DFT results

## one Mo atom on a suspended 1H-MoS2 monolayer having a single upper-face S vacancy, with 2% biaxial tensile strain, adatom arriving from the upper side, at its relaxed position, 80-atom periodic layer
r2SCAN+rVV10 results
absolute HOMO level on the vacuum scale, atom side: -5.58 eV
energy of the lowest unoccupied state referenced to the atom-side vacuum level: -4.90 eV

## free-standing monolayer h-BN with a Stone-Wales defect, 72-atom supercell of the sheet
HSE06+rVV10 on r2SCAN+rVV10 geometries results
highest filled level relative to the vacuum (upper face): -6.22 eV
lowest empty level relative to the vacuum (upper face): -1.52 eV

## Cu adatom on a free-standing h-BN monolayer with a 21.8° 5-7 grain boundary with N-N bonds, adatom arriving from the upper side, at its relaxed position, 96-atom periodic layer
r2SCAN+rVV10 results
remark: the cell has a second, opposite boundary
absolute HOMO level on the vacuum scale, atom side: -4.16 eV
energy of the lowest unoccupied state referenced to the atom-side vacuum level: -2.60 eV

## single Na atom on freestanding 1T-SnS2 monolayer with one S vacancy in the top S layer, adatom arriving from the upper side, at its relaxed position, 47-atom periodic layer
r2SCAN+rVV10 results
absolute HOMO level on the vacuum scale, atom side: -4.98 eV
energy of the lowest unoccupied state referenced to the atom-side vacuum level: -4.65 eV

## one V atom on free-standing monolayer 1T-PtSe2 with one Se vacancy in the upper face, where it lands from above, in a periodic sheet of 47 atoms
HSE06+rVV10 on r2SCAN+rVV10 geometries results
absolute HOMO level on the vacuum scale, atom side: -5.84 eV
energy of the lowest unoccupied state referenced to the atom-side vacuum level: -4.06 eV

## single Ga atom on freestanding 1T-HfS2 monolayer with one S vacancy in the top S layer, adatom arriving from the upper side, at its relaxed position, 47-atom periodic layer
r2SCAN+rVV10 results
remark: the spin state depends on the k-mesh
absolute HOMO level on the vacuum scale, atom side: -5.05 eV
energy of the lowest unoccupied state referenced to the atom-side vacuum level: -4.96 eV

## single Au atom on suspended 1H-MoS2 monolayer with a 21.8° 5-7 tilt grain boundary having S-S bonds, adatom at its adsorption site, supercell with 120 sheet atoms
HSE06+rVV10 on r2SCAN+rVV10 geometries results
remark: the cell has a second, opposite boundary; the spin state depends on the k-mesh
absolute HOMO level on the vacuum scale, atom side: -5.52 eV
energy of the lowest unoccupied state referenced to the atom-side vacuum level: -5.13 eV

## one Re atom on free-standing monolayer 1H-WSe2 with one W vacancy, where it lands from above, in a periodic sheet of 80 atoms
r2SCAN+rVV10 results
absolute HOMO level on the vacuum scale, atom side: -4.22 eV
energy of the lowest unoccupied state referenced to the atom-side vacuum level: -3.75 eV

## Nb (single atom) / free-standing 1L h-BN with tetravacancy (1 B + 3 adjacent atoms missing), adatom at its adsorption site, supercell with 68 sheet atoms
HSE06+rVV10 on r2SCAN+rVV10 geometries results
absolute HOMO level on the vacuum scale, atom side: -4.15 eV
energy of the lowest unoccupied state referenced to the atom-side vacuum level: -2.31 eV

## single Nb atom on suspended 1H-MoS2 monolayer with a 21.8° 5-7 tilt grain boundary having S-S bonds, adatom at its adsorption site, supercell with 120 sheet atoms
r2SCAN+rVV10 results
remark: the cell has a second, opposite boundary
absolute HOMO level on the vacuum scale, atom side: -5.64 eV
energy of the lowest unoccupied state referenced to the atom-side vacuum level: -5.51 eV

## one molybdenum atom on an unsupported GaS monolayer with one sulfur vacancy on the upper side, adatom arriving from the upper side, at its relaxed position, 63-atom periodic layer
HSE06+rVV10 on r2SCAN+rVV10 geometries results
absolute HOMO level on the vacuum scale, atom side: -6.00 eV
energy of the lowest unoccupied state referenced to the atom-side vacuum level: -4.32 eV

## Cs (single atom) / free-standing 1L h-BN with tetravacancy (1 B + 3 adjacent atoms missing), adatom at its adsorption site, supercell with 68 sheet atoms
r2SCAN+rVV10 results
absolute HOMO level on the vacuum scale, atom side: -1.86 eV
energy of the lowest unoccupied state referenced to the atom-side vacuum level: -1.56 eV

## single Pd atom on freestanding 1T-PtS2 monolayer with one S vacancy in the top S layer, adatom arriving from the upper side, at its relaxed position, 47-atom periodic layer
r2SCAN+rVV10 results
absolute HOMO level on the vacuum scale, atom side: -6.42 eV
energy of the lowest unoccupied state referenced to the atom-side vacuum level: -4.49 eV

## one Sn atom on free-standing monolayer h-BN with a six-atom hole (one ring) whose 6 rim atoms each carry one H, adatom at its adsorption site, supercell with 72 sheet atoms
r2SCAN+rVV10 results
absolute HOMO level on the vacuum scale, atom side: -4.02 eV
energy of the lowest unoccupied state referenced to the atom-side vacuum level: -2.26 eV

## single Sn atom on freestanding 1H-phase MoS2 monolayer with both S atoms removed from each of two neighbouring columns, adatom at its adsorption site, supercell with 77 sheet atoms
HSE06+rVV10 on r2SCAN+rVV10 geometries results
absolute HOMO level on the vacuum scale, atom side: -6.11 eV
energy of the lowest unoccupied state referenced to the atom-side vacuum level: -5.04 eV

## Pd adatom on free-standing single-layer 1H-MoS2 under 2% biaxial tensile strain, with one S vacancy in the top face and one in the bottom face as close as possible, adatom at its adsorption site, supercell with 79 sheet atoms
HSE06+rVV10 on r2SCAN+rVV10 geometries results
absolute HOMO level on the vacuum scale, atom side: -6.11 eV
energy of the lowest unoccupied state referenced to the atom-side vacuum level: -4.65 eV

## one tantalum atom on an unsupported InSe monolayer with one selenium vacancy on the upper side, adatom arriving from the upper side, at its relaxed position, 63-atom periodic layer
r2SCAN+rVV10 results
absolute HOMO level on the vacuum scale, atom side: -5.39 eV
energy of the lowest unoccupied state referenced to the atom-side vacuum level: -4.33 eV

## single Ga atom on freestanding 1H-phase MoSe2 monolayer with both Se atoms removed from each of two neighbouring columns, adatom at its adsorption site, supercell with 77 sheet atoms
r2SCAN+rVV10 results
absolute HOMO level on the vacuum scale, atom side: -5.26 eV
energy of the lowest unoccupied state referenced to the atom-side vacuum level: -4.73 eV

## isolated aluminum atom on a free-standing hexagonal BN monolayer with a divacancy, adatom at its adsorption site, supercell with 70 sheet atoms
HSE06+rVV10 on r2SCAN+rVV10 geometries results
absolute HOMO level on the vacuum scale, atom side: -4.76 eV
energy of the lowest unoccupied state referenced to the atom-side vacuum level: -2.56 eV

## one Cr atom on free-standing monolayer 1T-ZrS2 with one S vacancy in the upper face, where it lands from above, in a periodic sheet of 47 atoms
HSE06+rVV10 on r2SCAN+rVV10 geometries results
absolute HOMO level on the vacuum scale, atom side: -5.14 eV
energy of the lowest unoccupied state referenced to the atom-side vacuum level: -4.67 eV

## one Ni atom on free-standing pristine monolayer h-BN, at 2% biaxial tension, where it lands, in a periodic sheet of 72 atoms
r2SCAN+rVV10 results
absolute HOMO level on the vacuum scale, atom side: -4.16 eV
energy of the lowest unoccupied state referenced to the atom-side vacuum level: -2.61 eV

## one Ga atom on free-standing monolayer 1H-WSe2 with one W vacancy, where it lands from above, in a periodic sheet of 80 atoms
r2SCAN+rVV10 results
absolute HOMO level on the vacuum scale, atom side: -5.15 eV
energy of the lowest unoccupied state referenced to the atom-side vacuum level: -4.68 eV

## single In atom on freestanding 1T-SnS2 monolayer with two S vacancies at nearest sites on opposite faces, adatom at its adsorption site, supercell with 46 sheet atoms
HSE06+rVV10 on r2SCAN+rVV10 geometries results
absolute HOMO level on the vacuum scale, atom side: -5.52 eV
energy of the lowest unoccupied state referenced to the atom-side vacuum level: -4.77 eV

## one Cu atom on a suspended 1H-MoS2 monolayer having a single upper-face S vacancy, with 6% biaxial tensile strain, adatom arriving from the upper side, at its relaxed position, 80-atom periodic layer
r2SCAN+rVV10 results
absolute HOMO level on the vacuum scale, atom side: -5.67 eV
energy of the lowest unoccupied state referenced to the atom-side vacuum level: -5.32 eV

## isolated Rh atom on suspended single-layer h-BN containing a V_B, strained 6% biaxially in tension, adatom at its adsorption site, supercell with 71 sheet atoms
r2SCAN+rVV10 results
absolute HOMO level on the vacuum scale, atom side: -5.50 eV
energy of the lowest unoccupied state referenced to the atom-side vacuum level: -3.49 eV

## one iron atom on an unsupported GaS monolayer with one sulfur vacancy on the upper side, adatom arriving from the upper side, at its relaxed position, 63-atom periodic layer
r2SCAN+rVV10 results
absolute HOMO level on the vacuum scale, atom side: -5.24 eV
energy of the lowest unoccupied state referenced to the atom-side vacuum level: -3.87 eV

## one cobalt atom on an unsupported GaSe monolayer with one selenium vacancy on the upper side, adatom arriving from the upper side, at its relaxed position, 63-atom periodic layer
r2SCAN+rVV10 results
absolute HOMO level on the vacuum scale, atom side: -5.58 eV
energy of the lowest unoccupied state referenced to the atom-side vacuum level: -3.92 eV

## single Ir atom on free-standing 1H-MoS2 monolayer with a double O_S substitution at one S column, adatom at its adsorption site, supercell with 81 sheet atoms
HSE06+rVV10 on r2SCAN+rVV10 geometries results
absolute HOMO level on the vacuum scale, atom side: -5.87 eV
energy of the lowest unoccupied state referenced to the atom-side vacuum level: -4.49 eV

## free-standing pristine monolayer 1H-MoTe2
HSE06+rVV10 on r2SCAN+rVV10 geometries results
E_HOMO vs. vacuum: -5.31 eV
vacuum-referenced LUMO energy: -3.77 eV

## one Ta atom on free-standing monolayer h-BN with a six-atom hole (one ring) whose 6 rim atoms each carry one H, adatom at its adsorption site, supercell with 72 sheet atoms
HSE06+rVV10 on r2SCAN+rVV10 geometries results
absolute HOMO level on the vacuum scale, atom side: -4.30 eV
energy of the lowest unoccupied state referenced to the atom-side vacuum level: -2.24 eV

## one Pb atom on free-standing pristine monolayer InSe, where it lands, in a periodic sheet of 64 atoms
r2SCAN+rVV10 results
absolute HOMO level on the vacuum scale, atom side: -4.85 eV
energy of the lowest unoccupied state referenced to the atom-side vacuum level: -3.72 eV

## single bismuth adatom on suspended monolayer GaS without defects, adatom at its adsorption site, supercell with 64 sheet atoms
HSE06+rVV10 on r2SCAN+rVV10 geometries results
absolute HOMO level on the vacuum scale, atom side: -5.58 eV
energy of the lowest unoccupied state referenced to the atom-side vacuum level: -3.63 eV